First-principles data

1. wurtzite CdSe: DFT-PBEsol lowest q = 0 optical phonon frequency ν_opt (minus sign if imaginary) 33.00 cm-1, average lattice thermal conductivity at 300 K 7.735 W/mK, κ_L (⊥ c, 300 K) 7.368 W/mK, lattice thermal conductivity (κ_xx + κ_yy + κ_zz)/3 at 300 K with one isotope per element 7.939 W/mK; vs measured: thermal conductivity 9 W/(m K) (300 K, approximate), thermal conductivity 6.2 W/(m K) (hexagonal, point group 6mm, single crystal, in the basal plane, 293 K)
2. TaNbSi2C4 [P3m1]: PET-OMAD-S (machine-learned potential) lowest q = 0 optical phonon frequency ν_opt (minus sign if imaginary) 63.34 cm-1
3. Cd2Sn2As2BiSb [C2, no. 5], at 0.5 GPa: DFT (r2SCAN) lowest q = 0 optical phonon frequency ν_opt (minus sign if imaginary) 32.74 cm-1
4. Na2AgAsS4 [I-4, no. 82]: BEEF-vdW (remark: doubtful: the result may have an error that comes from the set-up or the analysis) lowest q = 0 optical phonon frequency ν_opt (minus sign if imaginary) -104.7 cm-1
5. Mo-Au-Zn compound MoAu6Zn [P4/mmm, no. 123]: DFT (r2SCAN) lowest q = 0 optical phonon frequency ν_opt (minus sign if imaginary) 51.24 cm-1
6. Na2GeTeO6 [R-3, no. 148], on the lattice of Na2TiTeO6: DFT-PBEsol lowest q = 0 optical phonon frequency ν_opt (minus sign if imaginary) 84.96 cm-1
7. Li-Zr-Ir-Ni compound LiZrIrNi [F-43m, no. 216]: DFT (r2SCAN) lowest q = 0 optical phonon frequency ν_opt (minus sign if imaginary) 144.6 cm-1
8. Zr3MnO (zirconium manganese oxide) [Pm-3m, no. 221]: hybrid DFT (HSE06) lowest q = 0 optical phonon frequency ν_opt (minus sign if imaginary) 160.3 cm-1
9. Ti4Si3GeSe4 [I-42m]: DFT (r2SCAN) lowest q = 0 optical phonon frequency ν_opt (minus sign if imaginary) 120.8 cm-1
10. NaBiHf2O6 (sodium bismuth hafnium oxide) [Imm2, no. 44], +1% uniaxial strain along [001]: MACE-MPA-0 (machine-learned potential) lowest q = 0 optical phonon frequency ν_opt (minus sign if imaginary) -32.52 cm-1
11. HgZn4SeTe4 [Cm, no. 8], +1.5% biaxial strain in the (001) plane: hybrid DFT (HSE06) lowest q = 0 optical phonon frequency ν_opt (minus sign if imaginary) 31.15 cm-1
12. NbPt2S5Se [P3m1]: rVV10 lowest q = 0 optical phonon frequency ν_opt (minus sign if imaginary) 27.89 cm-1
13. Y-Zr-Bi compound YZrBi [P4/nmm, no. 129]: DFT-PBEsol lowest q = 0 optical phonon frequency ν_opt (minus sign if imaginary) 66.85 cm-1
14. Sc-In-Au-Al compound ScInAuAl [Pmmm, no. 47], on the lattice of ScInGaAl: hybrid DFT (HSE06) lowest q = 0 optical phonon frequency ν_opt (minus sign if imaginary) 54.45 cm-1
15. ScNi5Al4 [P4/mmm]: DFT-PBEsol lowest q = 0 optical phonon frequency ν_opt (minus sign if imaginary) 84.63 cm-1, phonon-limited basal-plane resistivity at 300 K 8.652 uOhm cm, phonon-limited electrical resistivity ρ_c at 300 K 12.62 uOhm cm, λ_e-ph 0.305, electron mean free path (EMFP) at 300 K 11.57 nm
16. Si7Ge9 [P3m1], +1.6% uniaxial strain along [0001]: PET-OMat-S (machine-learned potential) lowest q = 0 optical phonon frequency ν_opt (minus sign if imaginary) 38.34 cm-1